Computed values

AlMe2Cl adsorbed on GaN(10-10), with one F on each top Ga and one H on each top N, not dissociated, surface concentration 1.01E14 cm-2 by r2SCAN+rVV10 (remark: at best metastable, as a reacted form is lower in r2SCAN+rVV10) → shortest bond from adsorbate Al to surface F 1.89 Å, shortest hydrogen bond (N-H···Cl, from the surface's H to the acceptor) 2.48 Å, largest change in Al-Cl bond length on adsorption 0.086 Å, largest change in Al-C bond length on adsorption 0.021 Å